| Compound | Symmetry | Functional | Volume [Å³/atom] |
|---|---|---|---|
| Pt2SiSn | Fdd2 | DFT-PBEsol | 17.5 |
| ordered ZrSe$_{0.5}$Te$_{0.25}$S$_{1.25}$ | Cm, monoclinic | optB88-vdW | 25.0 |